According to r²SCAN+rVV10, orthorhombic AlReSi (Ibam) has an electron band mass of 0.54 m0.
At the r²SCAN+rVV10 level, tetragonal PbS (I41/amd) shows a total magnetic moment per atom of 0.00 μB/atom.
According to DFT-r2SCAN, monoclinic BaCo2Ge2O7 (C2/c) (remark: the magnetic order is undecided) has a total magnetic moment per atom of 0.00 μB/atom.
According to r²SCAN+rVV10, hexagonal Ac2Al2I (P63/mmc) has a total magnetic moment per atom of 0.00 μB/atom.
According to DFT-HSE06, Cs2AgPdI5 (Pmm2) has a calculated minimum direct band gap of 1.75 eV.
According to DFT-r2SCAN, cubic Al2MgS4 (Fd-3m) has a density of 2.60 g cm⁻³, a decomposition energy ΔE_d (compound minus competing phases) of 19 meV per atom and a cohesive energy per atom of 4.34 eV per atom.
According to DFT-r2SCAN, NaLi3B4O8 (P1) has a cell volume per atom of 10.2 Å³ per atom.
According to DFT-r2SCAN, rhombohedral BKO2 (R-3c) has a total magnetic moment per atom of 0.00 μB/atom.
According to phonons alone in r²SCAN, at 300 K, fcc H2Sc has an electron MFP at 300 K from r²SCAN of 8.7 nm.
According to DFT-r2SCAN, tetragonal C2N4Th (I4/mmm) has a ΔH_f of -0.78 eV per atom.
At the DFT-r2SCAN level, tetragonal AgReZr2 (P4/mmm) shows a cell volume per atom of 19.1 Å³ per atom.
At the DFT-r2SCAN level, hexagonal AcCl3 (P63/m) shows a ΔH_f of -2.89 eV per atom.
At the DFT-HSE06 level, monoclinic I2MgO6 (P21) (remark: without LO-TO splitting) shows an ω_max(Γ) of 878 cm⁻¹.
At the DFT-r2SCAN level, K2TiH6 (Fm-3m) shows a calculated electronic band gap of 2.23 eV.
According to r²SCAN+rVV10, tetragonal IrNbO6Sr2 (I4/m) has a total magnetic moment per atom of 0.00 μB/atom.
According to r²SCAN, of the electrons alone, at long wavelengths, monoclinic BeH4Li2 (Pc) has a real part of the refractive index of 1.705 and a refractive index anisotropy (Δn) of 0.059.
At the DFT-r2SCAN level, CuTl2 (Fm-3m) (no spin) shows a density of 11.15 g cm⁻³, a cohesive energy per atom of 2.48 eV per atom and an electronic density of states at the Fermi level N(E_F) of 0.366 per eV per atom.
At the DFT-r2SCAN level, Ca2TiGeO6 (P21/c) shows a static relative permittivity of 42.1.
According to r²SCAN+rVV10, hexagonal Br3Pr (P63/m) has a ΔH_f of -2.20 eV per atom. In experiments on it, the formation enthalpy is -891.2 kJ/mol (298.15 K).
According to linear response in r²SCAN, trigonal C4Mo2ScTi (P-3m1) has an electron-phonon coupling parameter λ_el-ph of 1.36.
According to DFT-r2SCAN, Li7Ba2Zn (I4/mmm) has a total magnetic moment per atom of 0.03 μB/atom.
According to DFT-r2SCAN, ScNi3B2 (Imma) has a spin polarization P of the electric current (P < 0 for minority spin) of 0.0 %, a lowest intraband plasma frequency over all polarization directions of 2.87 eV, a max. eigenvalue of the ω_p tensor of 4.22 eV, a product of bulk resistivity and electron mean free path of 12.8 10⁻¹⁶ Ω m², a minimum ρλ over the transport axes of 9.6 10⁻¹⁶ Ω m² and a ρλ figure of merit along the least favorable axis of 19.0 10⁻¹⁶ Ω m².
According to DFT-r2SCAN, monoclinic GeNi2P5 (C2/m) has a density of 4.70 g cm⁻³, a decomposition energy ΔE_d (compound minus competing phases) of 51 meV per atom, a cohesive energy per atom of 4.05 eV per atom and an electronic density of states at the Fermi level N(E_F) of 0.36 per eV per atom.
At the Boltzmann equation in r²SCAN level, cubic InLiO8Rh4 (F-43m) shows a r2SCAN BTE coherent share of κ_lat at 300 K of 1 %, an average κ_L at 300 K (BTE, r2SCAN) of 29.84 W m-1 K-1, a r2SCAN Boltzmann-transport lattice thermal conductivity anisotropy (highest/lowest direction) at 300 K of 1.00, a lowest directional κ_L at 300 K (r2SCAN, phonon BTE) of 29.84 W m-1 K-1, a mean relative phonon linewidth at 300 K (BTE, r2SCAN) of 0.7 % and a κ_L (r2SCAN, T = 300 K, grain size 20 nm) of 6.1 W m-1 K-1.
At the DFT-r2SCAN level, CdZnGe2O6 (R-3) shows a high-frequency dielectric constant ε_∞ (r2SCAN) of 4.12.
According to DFT (LDA), orthorhombic GeLaRh (Pnma) has a cell volume per atom of 19.2 Å³ per atom.
At the r²SCAN, from the Fermi surface level, VMnOs2 (Fm-3m) shows an average plasma frequency of 4.70 eV.
According to DFT-r2SCAN, rhombohedral LuO2Tl (R-3m) has a ΔH_f of -2.56 eV per atom.
At the r²SCAN+rVV10 level, tetragonal Cl6K2Mo (I4/mmm) shows a calculated electronic band gap of 0.20 eV.
At the DFT-r2SCAN level, tetragonal BePt2Si3 (P-4m2) shows a ΔH_f of -0.50 eV per atom.
At the vdW-DF-cx level, monoclinic OSb2Se2 (P21/m) shows a density of 6.15 g cm⁻³ and an electronic density of states at the Fermi level N(E_F) of 0.02 per eV per atom.
According to DFT-r2SCAN, trigonal Os3SiTi2 (P-3m1) has a density of 13.84 g cm⁻³, a decomposition energy ΔE_d (compound minus competing phases) of -2 meV per atom and a cohesive energy per atom of 7.14 eV per atom.